First-principles data

According to HSE06, Ag1 In2 K1 O4 [No. 164] has a calculated minimum direct energy gap of 3.14 eV and a calculated band gap with SOC of 2.19 eV. According to HSE06, Al3 O6 Y1 [No. 15] has a calculated minimum direct energy gap of 6.54 eV. At the HSE06 level, As1 O5 Ta1 [No. 92] shows a calculated minimum direct energy gap of 5.10 eV. According to HSE06, Al1 In1 S2 [No. 15] has a calculated minimum direct energy gap of 2.35 eV, a mass per unit volume of 3.29 g/cm^3 and a formation energy with respect to competing phases of 49 meV atom⁻¹.